hybrid DFT (HSE06) run on YAsO3 (space group R3m, #160) finished: formation energy = -2.55 eV/atom
MACE-MPA-0 (machine-learned potential) run on Ag3PdLa4 (space group P4/mmm, #123) finished: formation energy = -0.40 eV/atom